intermetallic Sc3Zn2Al (P-3m1); DFT (LDA); formation energy -0.4 eV/atom
ordered Cs0.5Rb0.5H (R3m); MACE-MPA-0 (machine-learned potential); formation energy -0.2 eV/atom
NbTiGe2As2 (P4mm); DFT-r2SCAN; formation energy -0.6 eV/atom
BaZnTiSe4 (barium zinc titanium selenide) (P4/nbm); SevenNet-0 (machine-learned potential); formation energy -1.3 eV/atom